DFT results

At the ωB97M-V//ωB97X-D3(BJ) level, the entrance-channel complex of the gas-phase MoCl5 + CH3CH2OH → Mo(CH3CH2O)Cl4 + HCl protolysis (doublet) (remark: not checked against measurements) shows an enthalpy change from the free reactants at 298 K of -74.0 kJ/mol. At the PW6B95-D3(BJ)//ωB97X-D3(BJ) level, the pre-reaction complex of the gas-phase ligand exchange Sn(CH3)4 + AlCl3 → Sn(CH3)3Cl + Al(CH3)Cl2 (singlet) (remark: not checked against measurements) shows an enthalpy change from the free reactants at 298 K of -48.1 kJ/mol. According to PW6B95-D3(BJ)//ωB97X-D3(BJ), the reactant complex of the gas-phase protolysis Ta((CH3)3CN)(N(CH3)2)3 + CH3OH → Ta((CH3)3CN)(N(CH3)2)2(CH3O) + HN(CH3)2 (singlet) (remark: not checked against measurements) has an enthalpy change from the free reactants at 298 K of -26.7 kJ/mol. According to ωB97M-V//ωB97X-D3(BJ), a reaction intermediate of NbI5 + TiCl4 → NbClI4 + TiCl3I (ligand exchange, gas phase) (singlet, with both the old and the new bonds) (remark: not checked against measurements) has an enthalpy change from the free reactants at 298 K of -20.6 kJ/mol. At the PW6B95-D3(BJ)//ωB97X-D3(BJ) level, the reactant complex of the gas-phase protolysis IrF6 + H2O2 → Ir(OOH)F5 + HF (quartet) (remark: not checked against measurements; strong spin-orbit coupling is left out) shows an enthalpy change from the free reactants at 298 K of -104.9 kJ/mol. According to PBE0-D3(BJ)//ωB97X-D3(BJ), the reactant complex of the gas-phase ligand exchange TaCp(CO)4 + AlCl3 → TaCl(CO)4 + AlCpCl2 (singlet) (remark: not checked against measurements) has an enthalpy change from the free reactants at 298 K of -75.9 kJ/mol. According to PW6B95-D3(BJ)//ωB97X-D3(BJ), the pre-reaction complex of the gas-phase ligand exchange TaHCl4 + BH3 → TaH2Cl3 + BH2Cl (singlet) (remark: not checked against measurements) has an enthalpy change from the free reactants at 298 K of -147.5 kJ/mol. At the r²SCAN-D4//ωB97X-D3(BJ) level, the reactant complex of the gas-phase oxidative addition Rh(EtCp) + H2S → RhH(EtCp)(SH) (triplet) (remark: not checked against measurements) shows an enthalpy change from the free reactants at 298 K of -128.8 kJ/mol.